tetragonal Mn-Fe-Al compound MnFeAl2 (P4/mmm, tetragonal), non-spin-polarized by r²SCAN → V/N 12 Å³ per atom